Simulation summary

Calculations on a free-standing (101) film of 8 cation layers cut from polar orthorhombic (Pca21) HfO2 (polar axis c, 1×2 cell, with 1 × (F⁻ added on the positive face and O replaced by F on the negative face) per 73 Å² cell) with one-shot HSE06 on r2SCAN+rVV10 orbitals and geometries (remark: not checked against measurements; includes the effect of the field from its faces' net charge) yield an excess energy normalised to surface area, averaged over both sides, taking the crystal and free HF and H₂O at 0 K as zero of 1.411 J/m^2, an energy measured from bulk monoclinic (P21/c) and reservoirs of free HF and H₂O at 0 K of 472.6 meV per cation and a total-energy change from the pristine slab per charge pair introduced at the surfaces, with HF as reactant and H₂O as product (negative = exothermic) of -4.724 eV.